1. vitreous HfAl2O5, reaction Al-O + H2 → Al-H + H-O of one molecule with one Al-O bond, initial state, molecule next to a typical 1.79 Å bond, attacked Al [4 O], leaving O [1 Al, 2 Hf, 120° and 128° to the bond]: r²SCAN+rVV10 (remark: a learned potential made the glass) leaving-group distance d(Al–O_lg) at the attacked Al 1.79 Å, Al(attacked)–H(attacking, from the molecule) distance 2.99 Å, H–H separation between the attacking and transferring atoms of the molecule 0.75 Å, interatomic distance between the departing O and the migrating H 3.12 Å
2. diamond (carbon), (Be_C–S_C) defect complex, ground-state configuration in each charge state: HSE06 V_rel (q = -1, EF = VBM) 11.0 Å3, charge-state -1 relaxation volume, Fermi level pinned to the conduction band edge 10.2 Å3, lower bound over defect orientations of the formation energy change per unit tensile biaxial strain in the (001) plane, charge -1, Fermi level at VBM -704 meV/%, max. slope of formation energy vs. (001) biaxial tensile strain across orientational variants of the defect, q = -1, EF = VBM -504 meV/%, strain sensitivity of the defect formation energy under [110] uniaxial tensile stress, signed minimum over orientations (q = -1, Fermi level at VBM) -464 meV/%, maximum strain derivative of the defect formation energy over orientations, uniaxial tension along [110], charge state -1, Fermi level at the VBM -233 meV/%
3. non-crystalline In-Ga oxide of metal composition In:Ga = 1:1, In atom (bonded to 6 O; 3.90 Å from the defect) at an O vacancy (charge +2; the missing O was bonded to 2 In and 1 Ga; nearest metals In at 2.3 Å, In at 2.4 Å, Ga at 3.3 Å, In at 3.4 Å and In at 3.6 Å): r²SCAN (remark: such values missed their lab check, which had only other elements; a learned potential made the glass) QCC C_Q for In-115 -129 MHz, EFG tensor asymmetry 0.73
4. ZrO2(-111) (monoclinic, fluorinated surface, 18.0 F/nm²), reaction Zr* + F* + CH3COOH(g) → Zr(CH3COO)* + HF(g) at a top Zr atom (originally bonded to 6 F; already out on the surface, 6.4 Å from its lattice site), 1.33 nm² cell of a rebuilt version of the surface: HSE06-D3(BJ)//r²SCAN+rVV10 (remark: not checked against measurements; the surface has many rebuilt forms, and lower ones may exist; the surface is metastable, as it has a lower form) reaction energy of the ligand's uptake -0.59 eV